Computed values

monoclinic Ta5VC6 (space group C2/m)
functional: r2SCAN
plasma frequency: 3.89 eV
rms Fermi velocity: 4.63 ×10⁵ m/s
resistivity times mean free path: 16.2 ×10⁻¹⁶ Ω m²
lowest plasma frequency: 3.38 eV
highest plasma frequency: 4.34 eV
resistivity times mean free path along best axis: 13.5 ×10⁻¹⁶ Ω m²

monoclinic Rb2Y2PaSe6 (space group C2/m)
functional: r2SCAN+rVV10
sizes of spin moments (with spin-orbit coupling, Pa): 0.88 μB
net spin moment (with spin-orbit coupling): 0.93 μB per formula unit

triclinic Ge12Si17P3 (space group P1)
functional: r2SCAN
volume: 20.9 Å³/atom

rhombohedral SrCu3Se3 (space group R-3)
functional: r2SCAN
elastic constant (C15): -7.7 GPa

triclinic C24H34N2O12 (space group P-1)
functional: r2SCAN+rVV10
electron density of states mass: 9.5 m_e
effective density of conduction states at 300 K: 7.3e+20 per cm³
distance to the next conduction band: 0.04 eV
hole mass: 9.7 m_e
hole density of states mass: 11 m_e
effective density of valence states at 300 K: 8.9e+20 per cm³

monoclinic CuZn(SeO3)2 (space group P21/c)
functional: r2SCAN+U
electrons per atom (filled shells, O 2p): 5.0
band centre from the valence band top (filled shells, O 2p): -3.05 eV

rhombohedral Ag2Ga6Al (space group R3)
functional: r2SCAN
mean Bader charge (Ag): -0.48 e
mean Bader charge (Ga): 0.01 e
mean Bader charge (Al): 0.88 e

monoclinic Eu4BiI5 (space group C2/m)
functional: r2SCAN+rVV10
volume: 41.7 Å³/atom

Li2UMo2O10 (space group P-1)
functional: r2SCAN shifted to the HSE06 gap
onset of direct absorption at 1 per μm: 4.87 eV
computed onset above band gap: 0.25 eV
onset of direct absorption at 10 per μm: 5.14 eV
direct absorption at 589 nm: 0.00 per μm
efficiency of an ideal solar cell 0.5 μm thick by direct absorption: 0.0 %

HfCuGe (space group P63/mmc)
functional: r2SCAN
colour CIELAB (L*): 77
colour CIELAB (a*): 2
colour CIELAB (b*): 6
colour CIELAB (C*): 6

monoclinic C6H4N6 (space group P21/c)
functional: r2SCAN+rVV10
electrons per atom (filled shells, C 2p): 2.8
band centre from the valence band top (filled shells, C 2p): -5.12 eV
electrons per atom (filled shells, H 1s): 0.7
band centre from the valence band top (filled shells, H 1s): -6.01 eV
electrons per atom (filled shells, N 2p): 2.9
band centre from the valence band top (filled shells, N 2p): -5.68 eV

monoclinic TlBeGaBr4 (space group P21/m)
functional: r2SCAN+rVV10
field gradient Vzz (Ga): 2.94 ×10²¹ V/m²
field gradient's asymmetry (Ga): 0.45
quadrupole coupling size (Ga): 12.1 MHz
highest NQR line (Ga): 6.27 MHz

tetragonal Fe9ZnGe2 (space group I4/mmm)
functional: r2SCAN
field gradient Vzz (Zn): 0.55 ×10²¹ V/m²
field gradient's asymmetry (Zn): 0.00
quadrupole coupling size (Zn): 1.63 MHz
highest NQR line (Zn): 0.490 MHz
field gradient Vzz (Ge): 0.61 ×10²¹ V/m²
field gradient's asymmetry (Ge): 0.00

cubic LaMgAgAu (space group F-43m)
functional: r2SCAN
electrons per atom (filled shells, La 5d): 2.8
band centre from the Fermi level (filled shells, La 5d): -2.20 eV
electrons per atom (filled shells, La 4f): 0.2
band centre from the Fermi level (filled shells, La 4f): -2.48 eV
electrons per atom (filled shells, Ag 4d): 9.8
band centre from the Fermi level (filled shells, Ag 4d): -5.09 eV

rhombohedral InHfSe2 (space group R3m)
functional: r2SCAN+rVV10
unscreened plasma energy of free electrons: 3.61 eV
least unscreened plasma energy over polarisations: 1.79 eV
lowest plasmon: 1.75 eV
width of clear window above plasmon: 0.00 eV
sunlight absorbed by an opaque piece: 55 %
daylight through a 10 nm film: 40 %

hexagonal Nb4AuSnB2 (space group P-6m2), Sn-119 Moessbauer spectrometry
functional: r2SCAN
isomer shift against CaSnO3 or SnO2 (Sn): 1.95 mm/s
quadrupole splitting (Sn): 2.30 mm/s
field gradient Vzz (Sn): -27.8 ×10²¹ V/m²
field gradient's asymmetry (Sn): 0.00

triclinic KFe(NO3)(PO4) (space group P-1)
functional: HSE06
computed least direct gap: 3.96 eV

triclinic C16H12ClNO3 (space group P-1)
functional: r2SCAN+rVV10
mean Bader basin volume (C): 9.6 Å³
mean Bader basin volume (H): 5.7 Å³
mean Bader basin volume (O): 16.8 Å³
mean Bader basin volume (N): 14.4 Å³
mean Bader basin volume (Cl): 30.2 Å³

orthorhombic Zr3RuN (space group Cmcm)
functional: r2SCAN
electrons per atom (filled shells, Zr 4d): 2.8
band centre from the Fermi level (filled shells, Zr 4d): -2.26 eV
electrons per atom (filled shells, Ru 4d): 7.3
band centre from the Fermi level (filled shells, Ru 4d): -2.41 eV
electrons per atom (filled shells, N 2p): 4.1
band centre from the Fermi level (filled shells, N 2p): -4.72 eV

monoclinic PdCu3Zn (space group C2/m)
functional: r2SCAN
states at the Fermi level: 0.30 per eV per atom

orthorhombic CaPtIn3 (space group Pnma)
functional: r2SCAN
nearest neighbours (Pt–In): 2.68 Å
nearest neighbours (Ca–Pt): 3.20 Å

RbAm(CO3)2 (space group C2/c)
functional: r2SCAN
magnetisation: 0.49 T

monoclinic Ni2PtCu2Zn2 (space group C2/m)
functional: r2SCAN
resistivity times mean free path along worst axis: 10.1 ×10⁻¹⁶ Ω m²

monoclinic La2Ir2Si2B (space group C2/m)
functional: r2SCAN
resistivity times mean free path along worst axis: 58.9 ×10⁻¹⁶ Ω m²

LaPuH2I4 (space group P-6m2)
functional: r2SCAN+rVV10
other spins edge below the valence band top: 1.28 eV
other spins edge above the conduction band bottom: 1.49 eV

Sc2As (space group Pnma)
functional: r2SCAN
electrons per atom (filled shells, Sc 3d): 2.0
band centre from the Fermi level (filled shells, Sc 3d): -1.72 eV
electrons per atom (filled shells, As 4s): 1.6
band centre from the Fermi level (filled shells, As 4s): -11.69 eV
electrons per atom (filled shells, As 4p): 4.1
band centre from the Fermi level (filled shells, As 4p): -3.76 eV

Nb14FeIr (space group P4/mmm)
functional: r2SCAN
site moments (Fe): 2.31 μB
site moments (Ir): -0.04 μB

trigonal VMnAlC (space group P-3m1)
functional: r2SCAN
permittivity at 633 nm (ε1): 8.9
permittivity at 633 nm (ε2): 20

triclinic Cr2Ti3Nb(PO4)6 (space group P1)
functional: r2SCAN+U
elastic constant (C44): 56.0 GPa
elastic constant (C55): 48.9 GPa
elastic constant (C66): 51.9 GPa
elastic constant (C14): -9.4 GPa
elastic constant (C15): 14.7 GPa
elastic constant (C16): 3.9 GPa

Ba3LaCd4 (space group P4/mmm)
functional: r2SCAN
net moment: 0.03 μB/atom

Ti3Se3S (space group P63/m)
functional: r2SCAN
energy of formation: -1.47 eV/atom

trigonal ScHfN (space group P3m1)
functional: r2SCAN
mean Bader charge (Sc): 1.45 e
mean Bader charge (Hf): 0.57 e
mean Bader charge (N): -2.02 e